Calculated properties

the study of doping limits (r²SCAN, against HSE06's band edges) run on Li2HgSiO4 in #31 finished: p-type doping limit relative to the valence band maximum = 0.64 eV, CBM energy minus n-type Fermi-level pinning energy = 0.58 eV
r²SCAN run on Cu2ZnSiTe3S in #1, (011) surface finished: surface energy σ = 0.37 J/m2
r²SCAN+rVV10 run on CrTaSe5 in #11, (101) surface finished: E_vac − E_F = 5.19 eV
r²SCAN run on Ba12MgAu7 in #148, (11-20) surface finished: E_vac − E_F = 2.18 eV
RPBE run on Pd4Ag3 in #166, (10-17) surface (remark: on (10−17), next to Ag and Pd) finished: final-state energy E_FS for O2 dissociation (adjacent fragments, RPBE) = -1.23 eV
r²SCAN run on rock-salt ScC in Fm-3m, interstitial He (remark: in a cell of 16 atoms) finished: binding energy (BE) of one additional He atom = -2.76 eV, change in cell volume induced by one extra helium atom = 3.8 Å3
the study of adsorption in HSE06 (starting from r²SCAN's structures) run on Ta2BeSi in #11, (012) surface finished: H adsorption energy (HSE06) = -1.272 eV
r²SCAN run on Li4Zr3S8 in R-3m finished: modulus of rigidity = 18 GPa, modulus of elasticity in tension = 49 GPa
HSE06 run on Ca7Ce8CrRe8H48 in #216 finished: calculated energy band gap = 1.02 eV
r²SCAN run on Hf3Cu4Ga4 in #71 finished: volume per atom = 15.4 Å^3/atom
r²SCAN+rVV10 run on LiGe2Te3 in #62, (203) surface (remark: perhaps lowered by a distortion) finished: surface energy σ = 0.35 J/m2
r²SCAN+rVV10 run on Mg4Hg11CrS16 in #121 finished: modulus of rigidity = 14 GPa, modulus of elasticity in tension = 40 GPa